DFT results

We ran LAK on rhombohedral Cd2Zn2S3Te (No. 160) and found that its calculated bandgap is 0.31 eV.
When rhombohedral BaLa2ZrO6 (No. 146) is calculated with hybrid DFT (HSE06), the electron effective mass m* is 0.56 m₀.
We ran MACE-MPA-0 (machine-learned potential) on orthorhombic ZrRhPtPd (No. 47) and found that its bulk modulus K is 211 GPa.
We ran PET-OMAD-S (machine-learned potential) on cubic NbNiCuAl (No. 216) and found that its Hill shear modulus is 41.76 GPa, its isotropic Young's modulus in the Voigt–Reuss–Hill (VRH) scheme is 115.3 GPa, its single-crystal elastic constant C11 is 191.6 GPa, its single-crystal elastic constant C12 is 146.3 GPa, its single-crystal elastic constant C44 is 62.91 GPa and its polycrystalline Poisson's ratio ν (Hill average) is 0.381.
We ran rVV10 on trigonal SrPbCu2O2S2 (No. 156) and found that its electronic density of states near the Fermi level (within about 0.2 eV) is 0.829 states/eV per atom, its Hill shear modulus is 21.95 GPa, its isotropic Young's modulus in the Voigt–Reuss–Hill (VRH) scheme is 59.41 GPa, its single-crystal elastic constant C11 is 103.0 GPa, its single-crystal elastic constant C12 is 57.85 GPa and its single-crystal elastic constant C13 is 52.13 GPa.
When tetragonal MoWSe6 (No. 85) is calculated with DFT-PBEsol (remark: doubtful: it relaxed to a cell whose proportions differ from the given one's by over 8%), the E_f is -0.10 eV/atom.
We ran vdW-DF3-opt1 on hexagonal TiWN2 (No. 187) and found that its electronic density of states near the Fermi level (within about 0.2 eV) is 0.434 states/eV per atom and its average Fermi velocity is 5.344 10⁵ m/s.
We ran vdW-DF-cx on tetragonal MnAu2 (No. 139) and found that its E_f is -0.05 eV/atom.
When cubic HfFe4Au (No. 216) is calculated with DFT-PBEsol, the E_f is -0.21 eV/atom.
When orthorhombic Ge2Si (No. 44) (under uniaxial strain of -3% in the [001] direction) is calculated with GFN1-xTB (tight binding), the mean atomic volume is 23.3 Å^3/atom.
We ran DFT (r2SCAN) on cubic Co8N (No. 225) (remark: without LO-TO splitting) and found that its highest phonon wavenumber at q = 0 (without LO–TO splitting) is 507 cm-1.
When trigonal Ti2TaRe3 (No. 156) is calculated with DFT (r2SCAN), the ρ(300 K) is 15.6 uOhm cm.
When GaAlS2Se (Cm) (-2.4% uniaxial strain along [010]) is calculated with PET-OMAD-S (machine-learned potential), the energy relative to the unstrained structure is 3.604 meV per atom and the tension-positive uniaxial stress is -2.227 GPa.
We ran DFT (LDA) on trigonal Cu2ZrP2 (No. 164) (under uniaxial strain of +4.5% in the [0001] direction, other dimensions fixed) and found that its lowest zone-center optical phonon frequency (negative if imaginary) is 105.8 cm-1.
We ran SCAN+rVV10 on monoclinic AcCuF6 (No. 12) (remark: doubtful) and found that its electron effective mass m* is 3.12 m₀.
When tetragonal BaTiSe3 (No. 99) is calculated with DFT (r2SCAN), the E_f is -1.68 eV/atom.
We ran BLYP on trigonal SrAs2O6 (No. 162) and found that its relative permittivity εr (electronic contribution, averaged over directions) is 3.582, its directionally averaged long-wavelength refractive index is 1.893 and its birefringence (ne − no) is -0.227.
We ran rVV10 on BiTe2 (C2/m) and found that its lowest zone-center optical phonon frequency (negative if imaginary) is 13.08 cm-1.
We ran PET-OMat-S (machine-learned potential) on trigonal CaSn2 (No. 164) (under uniaxial strain of +4.5% in the [11-20] direction, other dimensions fixed) and found that its lowest zone-center optical phonon frequency (negative if imaginary) is 97.72 cm-1.
When tetragonal NaHgPS4 (No. 82) is calculated with DFT-PBEsol, the lowest zone-center optical phonon frequency (negative if imaginary) is 10.19 cm-1, the relative permittivity εr (electronic contribution, averaged over directions) is 4.992, the directionally averaged long-wavelength refractive index is 2.234 and the birefringence (ne − no) is 0.039.
When rhombohedral ZnMnO3 (No. 148) is calculated with DSH, the calculated bandgap is 3.67 eV.
When CuGaW2O8 (C2/c) is calculated with DFT (r2SCAN), the calculated bandgap is 0.88 eV.
When hexagonal TaW2MoP4 (No. 187) is calculated with r²SCAN+SOC, the mean atomic volume is 14.8 Å^3/atom.
We ran DFT (r2SCAN) on tetragonal IrGe2 (No. 140) and found that its E_f is -0.11 eV/atom.